formula, case, functional, remark, initial-state Bader charge of Br (no core hole) [e], atoms-in-molecules (AIM) charge on Br with the core vacancy present and its charge counted [e], "number of electrons gained by the adsorbate on core-hole formation from Bader analysis, which overestimates the charge transfer"
hydroxylated (001) surface of anatase TiO₂ with 4.7 terminal OH groups per nm², "Br atom (in Br2HOTi; bonded to Ti; one of 2 alike) of the adsorbed product of the step O-TiBr3* + H2O → O-TiBr2(OH)* + HBr (earlier: TiBr4 binds at O-H and loses Br as HBr), coverage 0.78 per nm²", r2SCAN on r2SCAN+rVV10 geometries, the real surface's full reconstruction is left out; the product may have lower forms, -0.51, 0.14, 0.25